DFT results

* C₁₅H₁₃BrO₅S [P1̄]: r2SCAN+rVV10 S 3p PDOS per atom integrated over occupied states 1.4, DOS-weighted average of E − E_VBM over occupied S 3p states -7.53 eV, Br 4p PDOS per atom integrated over occupied states 5.0, DOS-weighted average of E − E_VBM over occupied Br 4p states -2.28 eV
* BaPtCuAl₅ [Imm2]: r2SCAN Ba 5p PDOS per atom integrated over occupied states 5.9, centroid of the occupied Ba 5p PDOS (EF = 0) -13.35 eV, Pt 5d PDOS per atom integrated over occupied states 9.1, centroid of the occupied Pt 5d PDOS (EF = 0) -4.52 eV, Cu 3d PDOS per atom integrated over occupied states 9.7, centroid of the occupied Cu 3d PDOS (EF = 0) -4.04 eV
* BaPtGa₆ [P4/mmm]: r2SCAN Ga 4p PDOS per atom integrated over occupied states 2.2, centroid of the occupied Ga 4p PDOS (EF = 0) -3.44 eV
* C₁₀H₁₂F₄I₂N₂O₂ [P2₁/c]: r2SCAN+rVV10 C 2p PDOS per atom integrated over occupied states 2.6, DOS-weighted average of E − E_VBM over occupied C 2p states -5.65 eV, H 1s PDOS per atom integrated over occupied states 0.6, DOS-weighted average of E − E_VBM over occupied H 1s states -5.15 eV, O 2p PDOS per atom integrated over occupied states 4.5, DOS-weighted average of E − E_VBM over occupied O 2p states -2.81 eV
* Gd4PdCd [F-43m]: r2SCAN Gd 5d PDOS per atom integrated over occupied states 2.2, centroid of the occupied Gd 5d PDOS (EF = 0) -1.50 eV, Gd 4f PDOS per atom integrated over occupied states 7.0, centroid of the occupied Gd 4f PDOS (EF = 0) -5.68 eV, Pd 4d PDOS per atom integrated over occupied states 9.2, centroid of the occupied Pd 4d PDOS (EF = 0) -3.80 eV
* ScPt₂Ga₂ [P2₁/m]: r2SCAN Sc 3d PDOS per atom integrated over occupied states 1.7, centroid of the occupied Sc 3d PDOS (EF = 0) -2.62 eV, Pt 5d PDOS per atom integrated over occupied states 9.0, centroid of the occupied Pt 5d PDOS (EF = 0) -3.80 eV, Ga 4s PDOS per atom integrated over occupied states 1.2, centroid of the occupied Ga 4s PDOS (EF = 0) -7.07 eV
* Rb₂PaF₇ [C2/c]: r2SCAN Rb 4p PDOS per atom integrated over occupied states 6.0, DOS-weighted average of E − E_VBM over occupied Rb 4p states -6.52 eV, Pa 6d PDOS per atom integrated over occupied states 1.3, DOS-weighted average of E − E_VBM over occupied Pa 6d states -2.64 eV, Pa 5f PDOS per atom integrated over occupied states 1.3, DOS-weighted average of E − E_VBM over occupied Pa 5f states -1.57 eV
* C₆H₄BO₂Cl [C2/c]: r2SCAN+rVV10 C 2p PDOS per atom integrated over occupied states 2.8, DOS-weighted average of E − E_VBM over occupied C 2p states -4.94 eV, H 1s PDOS per atom integrated over occupied states 0.7, DOS-weighted average of E − E_VBM over occupied H 1s states -5.91 eV, B 2p PDOS per atom integrated over occupied states 1.2, DOS-weighted average of E − E_VBM over occupied B 2p states -6.17 eV
* Ba₂Cu₄USe₆ [P2₁/c]: r2SCAN Ba 5p PDOS per atom integrated over occupied states 6.0, DOS-weighted average of E − E_VBM over occupied Ba 5p states -13.54 eV, Cu 3d PDOS per atom integrated over occupied states 9.8, DOS-weighted average of E − E_VBM over occupied Cu 3d states -2.33 eV, U 6d PDOS per atom integrated over occupied states 2.6, U 5f PDOS per atom integrated over occupied states 3.0
* LaMgAuGe2 [I-4m2]: r2SCAN Ge 4s PDOS per atom integrated over occupied states 1.5, centroid of the occupied Ge 4s PDOS (EF = 0) -9.18 eV, Ge 4p PDOS per atom integrated over occupied states 3.3, centroid of the occupied Ge 4p PDOS (EF = 0) -3.37 eV
* La₂Ru₃ [Cmce]: r2SCAN La 5d PDOS per atom integrated over occupied states 2.1, centroid of the occupied La 5d PDOS (EF = 0) -2.30 eV, La 4f PDOS per atom integrated over occupied states 0.2, centroid of the occupied La 4f PDOS (EF = 0) -1.69 eV, Ru 4d PDOS per atom integrated over occupied states 7.3, centroid of the occupied Ru 4d PDOS (EF = 0) -2.45 eV
* sternbergite (AgFe₂S₃): r2SCAN Ag 4d PDOS per atom integrated over occupied states 9.8, DOS-weighted average of E − E_VBM over occupied Ag 4d states -3.32 eV, Fe 3d PDOS per atom integrated over occupied states 6.3, DOS-weighted average of E − E_VBM over occupied Fe 3d states -3.28 eV, S 3p PDOS per atom integrated over occupied states 4.9, DOS-weighted average of E − E_VBM over occupied S 3p states -3.37 eV